| compound | system | method | remark | mean length of the bonds involved in the stretch [Å] | Cartesian IFC between the bonded atoms in the bond direction [eV/Å²] |
|---|---|---|---|---|---|
| amorphous SiO2 with 4.1 OH per nm² | band of the Si-I stretch of I bonded to Si (mixed with the skeletal bend at SiH2 bonded to I and O; one mode per cell) at the reacting site after the step O-H* + SiH2I2 → O-SiH2I* + HI, 1.5 nm² cell | r2SCAN+rVV10 | one small patch, and a learned potential made the glass; the product may have lower forms | 2.461 | 8.5 |